Computed values

r2SCAN meta-GGA predicts that Ir2SrB2 (Fddd, no. 70) has a near-Fermi-level density of states (DOS, window half-width ≈ 0.2 eV) of 0.160 states/eV per atom.